| Crystal | Symmetry | Theory | ε$_1$ at 633 nm | Imaginary part of the dielectric function at 633 nm |
|---|---|---|---|---|
| orthorhombic Ti$_2$MoC$_3$ | #62 | r²SCAN | 5.0 | 13 |
| hexagonal Zr$_6$PdAs$_2$ | #189 | r²SCAN | 1.2 | 21 |
| trigonal HfTeS | #156 | r2SCAN+rVV10 | -1.9 | 15 |
| orthorhombic LaMgIrZn$_2$ | #44 | r²SCAN | -7.5 | 16 |
| tetragonal NiCu$_5$In$_2$ | #123 | r²SCAN | -13 | 11 |
| orthorhombic HoIrGe$_2$ | #71 | r²SCAN | 7.8 | 13 |
| orthorhombic Pd$_2$Pt$_5$Ga | #55 | r²SCAN | -17 | 24 |
| cubic Li$_2$CuSn | #216 | r²SCAN | -4.7 | 1.2 |
| HfMnAl2 | Cmcm | r²SCAN | 0.47 | 24 |
| rhombohedral Zr (zirconium) | #166 | r²SCAN | -2.1 | 24 |
| tetragonal Ba$_2$Te$_3$ | #141 | r2SCAN+rVV10 | 1.9 | 0.72 |
| monoclinic Y$_3$RuAg | #12 | r²SCAN | 0.59 | 17 |
| monoclinic Mg$_7$In$_2$Al$_2$ | #12 | r²SCAN | -35 | 17 |
| monoclinic Pd$_8$InTe$_2$ | #12 | r²SCAN | -7.7 | 22 |
| inverse perovskite Yb$_3$PbO | - | r²SCAN | 5.5 | 12 |
| hexagonal Y$_3$IrGa$_3$Sn$_2$ | #189 | r²SCAN | 8.9 | 23 |
| rhombohedral VSeS | #166 | r2SCAN+rVV10 | 3.2 | 15 |
| tetragonal TiNb$_2$Pd | #99 | r²SCAN | -11 | 30 |
| B2 YAl | - | r²SCAN | -1.7 | 33 |
| rhombohedral CuGa$_{12}$Al$_6$ | #148 | r²SCAN | -35 | 30 |
| ScRh2Pt | P4/mmm | r²SCAN | -15 | 20 |
| monoclinic Zr$_3$Pt$_2$Ga$_4$ | #12 | r²SCAN | 2.7 | 20 |
| Y2AlSi2 | P4/mbm | r²SCAN | 9.5 | 21 |
| hexagonal Ti$_5$Sn$_3$O | #193 | r²SCAN | 2.0 | 21 |
| rhombohedral Bi$_{10}$Se$_3$ | #166 | r2SCAN+rVV10 | 12 | 36 |
| Tm2Zn17 | R-3m | r²SCAN | -1.2 | 28 |
| ZrNi4Al8 | I4/mmm | r²SCAN | -1.8 | 18 |
| La5AuIn2 | Pbam | r²SCAN | -6.8 | 19 |
| tetragonal Ag$_4$Zn$_{15}$Al | #123 | r²SCAN | -31 | 14 |
| RbV3F9 | P6/mmm | r2SCAN+U | 1.9 | 0.02 |
| cubic Ti$_3$Zn | #221 | r²SCAN | -5.2 | 21 |
| Ni5Cu2Zn5 | C2/m | r²SCAN | -6.8 | 14 |